Q: What does DFT (PBEsol) give for YPdSn (space group F-43m)?
A: The volume is 23.4 Å³ per atom.

Task: estimate the DFT (PBEsol) result for CaLaScO4 (space group I4mm).
Answer: volume 14.4 Å³ per atom

Task: estimate the DFT (PBEsol) result for Ca2SbF (space group P4/mmm).
Answer: volume 24.1 Å³ per atom

Task: estimate the SevenNet-0 (machine-learned potential) result for Ta2CN (space group P4/nmm) (+3% isotropic strain within the (100) plane).
Answer: volume 11.4 Å³ per atom

Q: What does PET-OMat-S+D3(BJ) (machine-learned potential) give for vacancy-ordered double perovskite Cs2HfCl6?
A: The volume is 31.4 Å³ per atom.

Q: What does MACE-MPA-0 (machine-learned potential) give for FeCoNi (space group I4mm)?
A: The volume is 11.3 Å³ per atom.

Q: What does PET-OMat-S (machine-learned potential) give for Lu2RhCoC2 (space group Pmmm) (-1.5% isotropic strain within the (100) plane)?
A: The volume is 14.6 Å³ per atom.

Q: What does MEAM (force field) give for MnFeNi2 (space group C2/m) (+1% uniaxial strain along [100]) (remark: not the ground state)?
A: The volume is 11.6 Å³ per atom.

Task: estimate the MACE-MPA-0 (machine-learned potential) result for wurtzite BeSe.
Answer: volume 17.9 Å³ per atom

Task: estimate the vdW-DF result for HfTe2 (space group P-3m1).
Answer: volume 33.8 Å³ per atom

Q: What does PET-OMAD-S+D3(BJ) (machine-learned potential) give for ZrGe2N4 (space group R3m) (uniaxial strain ∥ [0001]: +1.5%)?
A: The volume is 11.2 Å³ per atom.

Task: estimate the SevenNet-l3i5 (machine-learned potential) result for Cs2HfS3 (space group P2_1/m) (uniaxial strain ∥ [001]: -1.5%).
Answer: volume 30.2 Å³ per atom